formula & system & theory & remark & result \\
\hline
amorphous Si3N4 surface with 4.3 NH2 nm⁻² and 4.3 NH nm⁻² & reaction [C4H11N]* + MoO2Cl2 → [C4H11N]·MoO2Cl2 at a full inhibitor layer of butylamine (bound by BuNH2 → C4H11N*; 1.7 per nm²), less one molecule per cell,, 1.16 nm² cell & optB88-vdW//r²SCAN+rVV10 & not checked against measurements; its edge-sharing tetrahedra may be unusually reactive; one patch of a glass that a learned potential made; the reference layer relaxed to a lower form; the slab has a lower form & ΔE‡ relative to the separated reactants 0.20 eV; Ea from the adsorbed state 1.87 eV; energy change of reaction from isolated reactants to adsorbed products -0.40 eV; net reaction energy with reactants and products at infinite separation 0.78 eV \\
pristine Ru(0001) & reaction CoCp(CO)2 → C7H4CoO2* + H* (by C-H scission; CoCp(CO)2 = dicarbonyl(cyclopentadienyl)cobalt) at a full inhibitor layer of butanethiol (bound by BuSH → C4H9S* + ½ H2; 5.7 per nm²), less one molecule per cell,, 1.57 nm² cell & rev-vdW-DF2//r²SCAN+rVV10 & not checked against measurements & ΔE‡ relative to the separated reactants 0.39 eV; Ea from the adsorbed state 0.81 eV; ΔE‡ shift of the TS level by the inhibitor (inhibited − uninhibited, best site on each) 3.11 eV; energy change of reaction from isolated reactants to adsorbed products -0.05 eV \\